DFT results

formula, space group, method, bulk modulus [GPa]
LuCo3, Pm-3m, r2SCAN meta-GGA, 123
ordered Ca3FeAlZr1.75Ti0.25SiO12, "P1, no. 1", r2SCAN+U, 134
Ba5Co5O14, "C2, no. 5", r2SCAN+U, 108
Y4MgS2, "Cmcm, no. 63", r2SCAN meta-GGA, 64
CuVO3, "C2/c, no. 15", r2SCAN meta-GGA, 30
NbNi2Se3, "P21/m, no. 11", r2SCAN+rVV10, 44
ScZr12In3, P4/mmm, r2SCAN meta-GGA, 94
TlAgS, "Pnma, no. 62", r2SCAN+rVV10, 49
CuGa7Si8O28, P1, r2SCAN meta-GGA, 127
TlSc4Se3, "Cmmm, no. 65", r2SCAN meta-GGA, 77
Pt2PdSi, "Pnma, no. 62", r2SCAN meta-GGA, 207
Ca8La8CuCo7Nb8O48, "P1, no. 1", r2SCAN+U, 156
Na2ZrGe2O7, "P-1, no. 2", r2SCAN meta-GGA, 80
TbGaI, "P-3m1, no. 164", r2SCAN+D4, 31
α-LiPrW2O8, -, r2SCAN meta-GGA, 83
LaV47N24, Cm, r2SCAN meta-GGA, 271